Computed values

According to DFT-PBEsol, RuZn2Ge (P63/mmc) has a DOS near EF (about ±0.2 eV) of 0.501 states/eV per atom, a Voigt–Reuss–Hill shear modulus of 49.43 GPa, an E_VRH of 132.6 GPa, an elastic stiffness constant C11 of 237.7 GPa, an elastic stiffness constant C12 of 161.0 GPa and an elastic stiffness constant C13 of 74.80 GPa.